1. β-Ga2O3, tin–beryllium complex (Sn_Ga–Be_Ga), charge 0, at a 4-fold site of Ga and a 6-fold site of Ga, Cs symmetry, atom: the defect's Be, with 4 O as neighbours: RPBE at r2SCAN's lattice highest local vibrational mode (LVM) frequency with only this atom allowed to move 721 1/cm
2. the reaction ScCp3(g) + 9/2 SiH2I2(g) → ScSi(s) + 7/2 SiI2(g) + 15/2 C2H2(g) + 9/2 H2(g) + 2 I(g): optB88-vdW//rev-vdW-DF2 (remark: this method missed its lab check, putting depositions too far uphill) ΔE_rxn (electronic) 24.76 eV, Gibbs free energy of reaction at 200 °C and 1 bar partial pressure of each gas 15.31 eV, Gibbs free energy of reaction at 300 °C and 1 bar partial pressure of each gas 13.54 eV, Gibbs free energy of reaction at 400 °C and 1 bar partial pressure of each gas 11.76 eV
3. P/Ru(10-10), phosphorus coverage of 1.4 nm⁻², most stable position: rev-vdW-DF2 lowest of the three vibrational frequencies of P (host atoms fixed) 163 1/cm, second lowest of the three P normal-mode frequencies in a rigid host 207 1/cm, highest of the three P normal-mode frequencies in a rigid host 332 1/cm
4. HfSiO4 (I41/amd), Co on Hf's site, charge 0, spin 5/2, about Cs symmetry, nucleus: Hf with 8 O at 2.08 to 2.28 Å, 3.84 Å from the atom with the most spin: HSE06 (remark: hardly checked against measurements for such a metal; the isotropic part lacks core polarization) ¹⁷⁷Hf Fermi contact hyperfine interaction -3.46 MHz, dipolar ¹⁷⁷Hf hyperfine coupling constant T (A∥ = a_iso + 2T) -0.08 MHz
5. OH-terminated amorphous HfO2 (6.7 OH nm⁻²), O atom (bonded to C, and to Hf of the surface; accepting an H bond from O) of intact adsorbed HCHO, adsorption density 0.84 nm⁻²: PBEsol ΔSCF on r2SCAN+rVV10 geometries (remark: not checked against measurements; one small patch, and a learned potential made the glass; at best metastable, as a reacted form is lower; a bond of the surface opens) chemical shift ΔEb of the oxygen 1s binding energy relative to oxygen bonded to carbon in HCHO vapour -3.44 eV
6. one V atom on suspended single-layer 1H-MoSe2 with a vacancy cluster of one Mo plus three nearest-neighbour Se atoms, cut from the top face: RPBE on r2SCAN+rVV10 geometries (remark: the same calculation in r2SCAN+rVV10 missed its lab check) adsorption energy at the most stable site, relative to the isolated atom (positive = bound) 5.64 eV, saddle-point energy for permeation relative to the free atom -4.84 eV, energy change from an adatom on the pristine sheet to the most stable site -4.08 eV, energy relative to an adatom on the pristine sheet at the transition state for passing through -3.28 eV
7. H2O2-mediated cleavage of the Ti–N bond in aqueous solution (O–O bond preserved, oxidised titanium nitride surface modelled as a Ti(OH)3-NHTi(OH)3 cluster), 3 extra explicit H2O, [etchant] = 1 M, incoming ligand coordinates to the metal first: ωB97M-V/SMD//B3LYP-D4 (remark: this method missed its lab check; includes the metal's uptake of water; the metal may hold too few waters; forms with a further bridge, which can be much lower, were left out) ΔE_elec of the reactant complex vs. separated reactants -111.8 kJ mol⁻¹, relative electronic energy of TS1 (Ti–O bond forming, separated reactants = 0) -97.9 kJ mol⁻¹, electronic energy of the hydrogen-transfer transition state (TS2) referenced to the infinitely separated reactants -85.2 kJ mol⁻¹, electronic energy, with respect to the isolated reactants, of the second intermediate with the bond unbroken and a new group other than H2O bound to the metal centre -118.7 kJ mol⁻¹, ΔE(TS3, H transfer) relative to isolated reactants -108.2 kJ mol⁻¹
8. initially bare (1-102) surface of α-Al2O3 after O → 2 F exchange at 6.6 O sites per nm², periodic surface cell, 1.22 nm² in area: HSE06//r2SCAN+rVV10 (remark: a rebuilt layer, which a real surface needn't reach) ΔV_vac relative to the unmodified surface, referenced to the bulk-like potential in the slab interior 2.55 eV
9. GaN, iridium-for-gallium substitution, charge 0, spin 1, about Cs symmetry, nucleus: Ga with 4 N at 1.94 to 1.97 Å, 3.26 Å from the atom with the most spin: DD-PBE0 on HSE06 geometries (remark: the isotropic part lacks core polarization) A_iso(⁶⁹Ga) 18.2 MHz, ⁶⁹Ga anisotropic hyperfine parameter b (A∥ = a + 2b) 1.11 MHz
10. AlAs, oxygen-for-arsenic substitution, charge +1, C3v symmetry, local vibrational mode: the highest of 5, 2-fold degenerate: HSE06 at r2SCAN's lattice (remark: the structure may be metastable in r2SCAN) harmonic wavenumber for a supercell of 64 lattice sites with single-k-point sampling 452 1/cm
11. Ga/Gd co-substituted wurtzite AlN with cation-site fractions of 4.17% Ga and 4.17% Gd, unstressed single-domain crystal, disorder represented by a single Al44Ga2Gd2N48 quasirandom cell: HSE06 (remark: not checked against measurements) elastic tensor component C11 375 GPa, elastic tensor component C12 139 GPa, elastic tensor component C13 113 GPa, elastic tensor component C33 357 GPa, elastic tensor component C44 112 GPa
12. 4H-SiC (P63mc), F on C's site next to P on C's site, 4H polytype, charge +1, spin 1/2, on the quasi-cubic site of C and the quasi-cubic site of C, about C1 symmetry, nucleus: P with 4 Si at 2.16 to 2.24 Å, part of the defect, 3.54 Å from the atom with the most spin: HSE06 (remark: the isotropic part lacks core polarization) A_iso(³¹P) 53.8 MHz, ³¹P dipolar HFC A_dip (A∥ = A_iso + 2A_dip) 6.31 MHz
13. ZrSi2 (Cmcm, no. 63), gallium-for-silicon substitution, most favorable crystallographically distinct site: r²SCAN (remark: not checked against measurements) solution energy of Ga relative to bulk Ga and bulk Si -0.17 eV
14. Mo interstitial in a-GeSe, charge q = +4, EF − E_VBM = Eg/2, mean of the per-cell minimum-energy sites: r2SCAN+rVV10 on r2SCAN geometries (remark: not checked against measurements; a learned potential made the glass; charge or spin leaves the guest in some cells) solution energy with respect to elemental bulk Mo 1.84 eV, incorporation energy relative to an isolated Mo atom -4.14 eV
15. SiF2 adsorbed on the Ir (100) facet: rev-vdW-DF2 (remark: this method missed its lab check) surface binding energy of the adsorbate, Eb (negative if bound) -3.37 eV, formation energy taking HF(g), SiH4(g) and H2(g) as reference states -4.46 eV
16. amorphous indium gallium zinc oxide with an atomic ratio of In:Ga:Zn = 10:1:1, O atom (neighbours Ga at 1.89 Å (which has 3 O), In at 2.14 Å (5 O), In at 2.29 Å (5 O), In at 2.29 Å (6 O); 2.27 Å from the defect) at an O vacancy (charge 0; the missing O was bonded to 2 In and 1 Ga; nearest metals Ga at 1.5 Å, In at 1.6 Å, In at 2.3 Å, In at 3.2 Å and In at 3.5 Å), broadened by 1 eV, energy scale aligned to the experimental peak of ZnO: r2SCAN with half a core hole (remark: not checked against measurements; a learned potential made the glass) O K-edge XAS peak cross-section (1st of 4 peaks) 1.17 Mb, σ_abs at O K-edge peak 2 of 4 0.82 Mb, photoabsorption cross-section σ at the 3rd of 4 O K-edge peaks 0.67 Mb, σ_peak (O K-edge, peak 4 of 4) 0.47 Mb
17. HCl-induced splitting of GeH2(OH)-SeGeH3 (GeSe model cluster) at its Ge–Se bond under aqueous conditions, 3 more waters included explicitly, 1 mol dm⁻³ etchant with its components already associated, proceeds associatively: r2SCAN-D4/SMD//B3LYP-D4 (remark: this method missed its lab check; the change with temperature is unreliable) decadic logarithm of the Eyring–Polanyi rate per bond in s⁻¹ at 80 °C with the pre-formed etchant complex at 1 mol dm⁻³ 2.7
18. the aqueous cleavage of the Si-N bond of Si(NH2)(OH)2-NH2 (a cluster model of silicon nitride) by H3PO4 with H3O⁺, 3 further explicit waters, etchant at 1 mol/L, its parts already together, associative path: ωB97M-V/SMD//B3LYP-D4 (remark: this method missed its lab check; the change with temperature is unreliable; ωB97M-V's Si-N barriers are far below those from measured etch rates) free energy of activation ΔG_act (80 °C, max. rise from reactants or any prior minimum) 32.6 kJ mol⁻¹, decadic logarithm of the Eyring–Polanyi rate per bond in s⁻¹ at 80 °C with the pre-formed etchant complex at 1 mol dm⁻³ 8.0, free energy of activation ΔG_act (160 °C, max. rise from reactants or any prior minimum) 30.8 kJ mol⁻¹, decadic logarithm of the Eyring–Polanyi rate per bond in s⁻¹ at 160 °C with the pre-formed etchant complex at 1 mol dm⁻³ 9.2
19. bare Ge(100), with buckled dimers (p(2×2)), band of the wag of CH2 bonded to C and N (mixed with the umbrella of CH3 bonded to C; 4 modes per cell) at the reacting site after the step Hf(NEtMe)4 → Hf(NEtMe)3* + NEtMe*, 1.3 nm² cell: r2SCAN+rVV10 (remark: the product may have lower forms) position of the band's lowest-lying mode in the harmonic approximation 1363 1/cm, position of the band's highest-lying mode in the harmonic approximation 1375 1/cm
20. SiO2 on Si(001) (model 2), Si dangling bond (backed by three Si, a centre of the Pb family) near the interface, 1.1 Å into the Si from interface 1, total charge 0, reaction: Si-H → bare Si + H in a nearby bond: r2SCAN + transition-state theory with a kT/h prefactor (remark: one path at one site in one model; the same calculation in HSE06 missed its lab check) lg(kf/s⁻¹), ZPE-corrected, at 125 °C -18.5, lg(kf/s⁻¹), ZPE-corrected, at 400 °C -5.5, log10 of the backward rate constant in s⁻¹, including ZPE correction, at 125 °C 5.1, log10 of the backward rate constant in s⁻¹, including ZPE correction, at 400 °C 8.5
21. 4-atom In cluster on bare β-Mo2N(001), most stable cluster geometry obtained, surface reaction not included: RPBE (remark: the same calculation in r2SCAN+rVV10 missed its lab check) binding energy per atom relative to isolated adatoms (positive = bound) 0.12 eV, energy to remove one atom from the cluster as an isolated adatom 0.18 eV, E_bind per atom, free-atom reference (positive = stable) 2.30 eV, reaction energy for dissociation into adsorbed fragments of 2 and 2 atoms 0.48 eV
22. IrO2 (P42/mnm, no. 136), Cr_i diffusion: r²SCAN Bader charge of Cr in the lowest-energy configuration 1.61 e, magnetic moment of Cr in the lowest-energy state 2.09 μB, relaxation volume in the lowest-energy state 12.4 Å³, d_min(Cr-O) in the lowest-energy configuration 1.88 Å
23. α-cristobalite SiO2(101) with 4.9 single silanols per nm², reaction O-Ga(NMe2)2* + NH3 → O-Ga(NH2)(NMe2)* + HNMe2 (co-reactant's ligand exchange; following O-H* + Ga(NMe2)3 → O-Ga(NMe2)2* + HNMe2; the grafted Ga is bonded to one O and one OH of the surface), 1.63 nm² cell: r2SCAN+rVV10 outward dipole moment change Δμ per cell after the reaction step, relative to the surface before it, excluding any gas-phase product -0.13 e Å
24. gas-phase reaction Zr(N(CH3)2)4 + Al(CH3)3 → Zr(N(CH3)2)3(CH3) + Al(N(CH3)2)(CH3)2: ωB97M-V//ωB97X-D3(BJ) (remark: not checked against measurements) ΔrH(298 K) 3.7 kJ mol⁻¹, Gibbs free energy of reaction at 100 °C and 1 bar 5.6 kJ mol⁻¹, Gibbs free energy of reaction at 200 °C and 1 bar 4.9 kJ mol⁻¹, Gibbs free energy of reaction at 300 °C and 1 bar 4.0 kJ mol⁻¹, Gibbs free energy of reaction at 400 °C and 1 bar 3.0 kJ mol⁻¹